Q: What does TM give for Ti₂N₂O in No. 139?
A: The V/N is 14.3 Å3/atom.